DFT results

* La3Al4GaSnO14 [C2]: MACE-MPA-0 (machine-learned potential) enthalpy of mixing ΔH_mix from the P321 end members La3Ga5SnO14 and La3Al5SnO14 0.079 meV atom⁻¹